amorphous In-Ga-Zn oxide (In:Ga:Zn = 2:1:3), metal atom (of those within 4 Å) whose 1s level changes most at interstitial H (charge +1) by LAK ΔSCF on r2SCAN geometries (remark: not checked against measurements; a learned potential made the glass; without the cell's charged background, about 0.2 eV higher per unit of positive charge; most sites include a lasting rearrangement of the glass) → Zn 2p ⟨ΔE_b⟩ over 13 Zn sites (zero at the mean Zn binding energy of the film without defects) 0.18 eV, Zn 2p BE shift vs. the defect-free film's Zn mean (lowest of 13 Zn sites) -0.04 eV, Zn 2p core-level binding energy shift relative to the Zn average in the defect-free film (maximum over 13 sites where the atom is Zn) 0.61 eV, Zn 2p XPS binding-energy shift from the element's average in the defect-free film (mean over the 9 sites 4-fold coordinated by O) 0.21 eV, Zn 2p XPS binding-energy shift from the element's average in the defect-free film (mean over the 4 sites 5-fold coordinated by O) 0.11 eV
Ga-Zn-O in the amorphous phase (Ga:Zn at. ratio 1:5), Zn atom (neighbours O at 1.83, 1.88 and 1.90 Å; nearest metal Zn at 2.90 Å; 2.32 Å from the defect) at an O vacancy (charge +2; the missing O was bonded to 4 Zn; nearest metals Zn at 1.9 Å, Zn at 2.0 Å, Zn at 2.3 Å, Zn at 2.4 Å and Ga at 2.9 Å) by LAK ΔSCF on r2SCAN geometries (remark: not checked against measurements; a learned potential made the glass; without the cell's charged background, about 0.2 eV higher per unit of positive charge) → XPS chemical shift ΔE_b of the Zn 2p level relative to its mean in the defect-free film 0.90 eV